Simulation summary

Task: estimate the DFT-HSE06 result for orthorhombic Pd4Te (No. 43).
Answer: electronic density of states near the Fermi level (within about 0.4 eV) 0.465 states/eV per atom

Task: estimate the DFT-HSE06 result for the (11-20) surface of trigonal Cd2HgSSe2 (No. 156) (8.5 Å film).
Answer: average nearest-neighbor distance 2.553 Å, geometric slab thickness excluding atomic radii 7.075 Å and shortest interatomic distance d_min 2.483 Å

Q: What does DFT-HSE06 give for Li2Sc2Ti3RuO12 (P1)?
A: The largest single-site spin moment (m_max) is 1.554 Bohr magnetons.

Q: What does DFT-HSE06 give for the neutral O interstitial in rhombohedral ordered CaMg1.5Zn0.5 (No. 166) (24-atom cell, from the pure elements) (remark: doubtful: it includes the strain energy of another functional's geometry)?
A: The defect formation enthalpy ΔHf is -4.62 eV.

Q: What does DFT-HSE06 give for Sc substituting for Hf in cubic HfMoFe4 (No. 216) (1 in 4) (remark: doubtful: it includes the strain energy of another functional's geometry)?
A: The substitutional energy is 0.17 eV.

Q: What does DFT-PBEsol give for orthorhombic Ir8Al7Co (No. 65) (middle pair)?
A: The electronic density of states near the Fermi level (within about 0.4 eV) is 0.388 states/eV per atom, the spin polarization around the Fermi energy is -40.84 %, the net spin magnetization integrated over the cell is 4.772 Bohr magnetons and the largest single-site spin moment (m_max) is 1.688 Bohr magnetons.

Q: What does DFT-r2SCAN give for Ir substituting for Rh in tetragonal CdRh2O4 (No. 141) (1 in 8)?
A: The a is 6.244 Å, the length of lattice vector c is 8.830 Å, the doped-site bond distance d_avg, averaged over the 6 nearest neighbours is 2.074 Å and the volumetric strain based on volume per atom is 0.515 %.

Q: What does DFT-r2SCAN give for the (11-20) surface of hexagonal Mg2NiSi (No. 194) (6.1 Å film) (remark: doubtful)?
A: The electronic density of states near the Fermi level (within about 0.2 eV) is 0.394 states/eV per atom.

Task: estimate the DFT-r2SCAN result for the (101) surface of tetragonal CrIr (No. 123) (10.7 Å film).
Answer: net magnetization 1.35 μB/atom

Task: estimate the r2SCAN+SOC result for a neutral Sc vacancy in trigonal Ba3Sc2NbO9 (No. 164) (30-atom cell).
Answer: electronic density of states near the Fermi level (within about 0.4 eV) 0.867 states/eV per atom

Q: What does DFT-HSE06 give for a neutral In antisite on the Sb site (site 1 of 2) in triclinic ordered InAs0.25Sb0.75 (No. 2) (32-atom cell)?
A: The electronic density of states near the Fermi level (within about 0.4 eV) is 0.420 states/eV per atom.

Task: estimate the DFT-PBEsol result for the (11-20) surface of rhombohedral LaRhCuZn (No. 160) (4.3 Å film).
Answer: surface energy 1.32 J/m^2